crystal, system, theory, remark, result
a-SiO2 (4.1 OH/nm²), "reaction O-H* + HfCp(NMe2)3 → O-Hf(C5H5)(NMe2)2* + HNMe2 (HfCp(NMe2)3 = (cyclopentadienyl)tris(dimethylamido)hafnium) at a full inhibitor layer of (dimethylamino)dimethyl(octyl)silane (bound by SiMe2(nOct)(NMe2) + H* → SiC10H23* + C2H7N; 2.8 per nm²), 10 Pa gas pressure, 1.45 nm² cell", transition-state theory on optB88-vdW//r2SCAN+rVV10, "not checked against measurements; from a constrained structure, not a true saddle; one patch of a glass that a learned potential made; the final products' energy is unknown; the slab has a lower form; with estimated vibrations", "log10(r_net / s⁻¹) per site at 150 °C, competing reactions neglected -50.1; log10(r_net / s⁻¹) per site at 250 °C, competing reactions neglected -40.7; log10(r_net / s⁻¹) per site at 350 °C, competing reactions neglected -35.0"
bare Ru(0001), "reaction [C6H5N]H* + Ru(acac)3 → [C6H5N]Ru(acac)2* + Hacac (Ru(acac)3 = tris(acetylacetonato)ruthenium) at a full inhibitor layer of aniline (bound by aniline → C6H6N* + ½ H2; 1.9 per nm²), 1.57 nm² cell, gas at 10 Pa", transition-state theory on optB88-vdW//r2SCAN+rVV10, not checked against measurements; the top may be a constrained point on the way into the layer; with estimated vibrations, log10 of the rate constant from the adsorbed state in s⁻¹ at 250 °C 3.8
bare W(110) slab, "TaCl5 adsorbed on a full inhibitor layer of aniline (bound by aniline → C6H6N* + ½ H2; 2.7 per nm²), less one molecule per cell,, 1.48 nm² surface unit cell", transition-state theory on r2SCAN+rVV10, not checked against measurements; with estimated vibrations, "Arrhenius activation energy of molecular desorption at 400 °C 3.66 eV; log10 A (s⁻¹), molecular desorption, 400 °C 17.8; log10 of the molecular desorption rate constant in s⁻¹ at 250 °C -17.4; log10 of the molecular desorption rate constant in s⁻¹ at 400 °C -9.6; log10 of the molecular desorption rate constant in s⁻¹ at 550 °C -4.6"
bare Cu(111) slab, "reaction HfCp(OMe)3 → C8H13HfO3* + H* (by C-H scission; HfCp(OMe)3 = (cyclopentadienyl)trimethoxohafnium), 10 Pa gas pressure, 0.88 nm² cell", transition-state theory on r2SCAN+rVV10, this method missed its lab check on sticking probabilities; assumes that the H is carried off; crowded by its periodic images, "log10(r_net / s⁻¹) per site at 150 °C, competing reactions neglected 0.0; log10(r_net / s⁻¹) per site at 250 °C, competing reactions neglected -0.6; log10(r_net / s⁻¹) per site at 350 °C, competing reactions neglected -1.1; log10(r_net / s⁻¹) per site at 450 °C, competing reactions neglected -1.3"
bare (100) face of TiN, "Mo(CO)6 adsorbed on a full inhibitor layer of hexanethiol (bound by HexSH → C6H13S* + ½ H2; 5.6 per nm²), 1.78 nm² surface unit cell", optB88-vdW//r2SCAN+rVV10, not checked against measurements; its electronic state is in doubt, E_ads of the molecule (negative = bound) -0.43 eV
4H-SiC(0001) slab with every top-layer silicon atom terminated by one OH group, "reaction O-H* + Hf(OtBu)4 → O-Hf(OtBu)3* + tBuOH (Hf(OtBu)4 = tetrakis(tert-butoxo)hafnium), 10 Pa gas pressure, 1.80 nm² cell", transition-state theory on rev-vdW-DF2//r2SCAN+rVV10, this method missed its lab check on sticking probabilities; on the hexagonally stacked one of this polytype's two terraces, "log10(r_net / s⁻¹) per site at 150 °C, competing reactions neglected -6.8; log10(r_net / s⁻¹) per site at 250 °C, competing reactions neglected -6.9; log10(r_net / s⁻¹) per site at 350 °C, competing reactions neglected -6.9; log10(r_net / s⁻¹) per site at 450 °C, competing reactions neglected -6.9"
a-HfO2 (6.7 OH/nm²), "reaction O-H* + HfCl4 → O-HfCl3* + HCl at a full inhibitor layer of butanoic acid (bound by nPrCOOH + OH* → C4H7O2* + H2O; 5.0 per nm²), 10 Pa gas pressure, 1.19 nm² cell", transition-state theory on optB88-vdW//r2SCAN+rVV10, "not checked against measurements; a lower path may exist; from a constrained structure, not a true saddle; one patch of a glass that a learned potential made; the final products' energy is unknown; with estimated vibrations", "log10(r_net / s⁻¹) per site at 150 °C, competing reactions neglected -34.1; log10(r_net / s⁻¹) per site at 250 °C, competing reactions neglected -27.8; log10(r_net / s⁻¹) per site at 350 °C, competing reactions neglected -23.5"
H-covered Si0.5Ge0.5(100)-(2×1) in which both atoms of every dimer carry one H each, "reaction Si-H* + SiH3Cl → Si-Cl* + SiH4, 1.22 nm² surface unit cell", rev-vdW-DF2//r2SCAN+rVV10, not checked against measurements; one random arrangement of the alloy, "reaction energy with the products still adsorbed, referenced to the separated reactants -0.26 eV; E(separated products) − E(separated reactants) -0.11 eV; reaction energy for desorption of the gaseous product 0.15 eV"